Simulation summary

TPSS predicts that Mn substituting for Co in Fe7Co (space group Im-3m) (1 in 4) has a near-Fermi-level density of states (DOS, window half-width ≈ 0.4 eV) of 0.804 states/eV per atom, a DOS spin polarization near E_F of 24.86 %, a net magnetic moment of the simulation cell (spin only) of 68.61 Bohr magnetons and a largest atomic spin magnetic moment of 2.343 Bohr magnetons.
LAK gives AgCuNiSn (space group Pmm2, orthorhombic) a near-Fermi-level density of states (DOS, window half-width ≈ 0.4 eV) of 0.407 states/eV per atom.